Computed values

At the r²SCAN+U level, CaMnSiO4 (Pnma) shows a magnetic moment per atom of 0.00 Bohr magnetons per atom.
According to r²SCAN+rVV10, the (100) surface of CaCuAl4 (Cmcm) has an electron work function of 4.04 eV.